| Crystal | Space group | Theory | Bulk modulus [GPa] |
|---|---|---|---|
| SiSn | Pnnm | r2SCAN | 64 |
| KNa2P | Pmmn | PET-OMat-S (machine-learned potential) | 16 |
| Sc2MoAl2Ga | C2/m | PBEsol | 113 |
| CuAlSeS | Cm | PBEsol | 76 |
| Hf2Cl4IBr3 | P1 | rVV10 | 15 |
| ZrRh2Cu | P4/mmm | PBEsol | 207 |
| Ni5Al2 | R-3m | PBEsol | 193 |
| Hg2ZnSeTe2 | Cm | Stillinger-Weber (force field) | 50 |
| HfSb2 | I4/mcm | HSE06 | 99 |
| Ra2SrSeS2 | C2/c | r2SCAN | 41 |
| BaPdSn | P6_3/mmc | PBEsol | 51 |
| CoNi3Pd2 | P3m1 | PBEsol | 217 |
| Sn2GeSi5 | P-42m | PBEsol | 72 |
| HfWN | P31m | MACE-MPA-0 (machine-learned potential) | 154 |
| IrB | P63/mmc | PBEsol | 344 |
| HfInSe | P4/nmm | MACE-MPA-0 (machine-learned potential) | 88 |
| PtAu2Zn | P4/mmm | HSE06 | 169 |
| Sr3SbBr3 | Pm-3m | PBEsol | 29 |
| ZrIrCuIn | F-43m | HSE06 | 164 |
| BaMg2AgZn | I4mm | PBEsol | 38 |
| BaCa3S4 | P4/mmm | LDA | 61 |
| Mg3Zn3S4Te2 | P3m1 | MACE-MPA-0 (machine-learned potential) | 43 |
| Na2InAlS4 | I-4 | PBEsol | 32 |
| Cd2Zn3S2Se3 | Imm2 | MACE-MPA-0 (machine-learned potential) | 53 |